Calculated properties

Al2 In1 N2 P1 (P3m1, No. 156), point defect C<sub>N</sub> (next to 3 Al and 1 In), with 25% carbon
functional: LDA
N(E) within ~0.4 eV of E<sub>F</sub>: 0.194 states/eV per atom

As2 Ga1 In2 Sb1 (P3m1, No. 156), (11-20) slab, film thickness 6.5 Å
functional: r2SCAN+D4
VBM depth below vacuum: 5.01 eV

As1 Ga1, point defect Se<sub>As</sub>, 1 out of 16
functional: PET-OMat-S (machine-learned potential)
energy of substitution: -0.17 eV

As2 Co1 Ir1 Pd2 (Pmn2<sub>1</sub>, No. 31), point defect Ni<sub>Pd</sub> (13-fold site), with 25% nickel
functional: GGA-PBE
N(E) within ~0.4 eV of E<sub>F</sub>: 0.477 states/eV per atom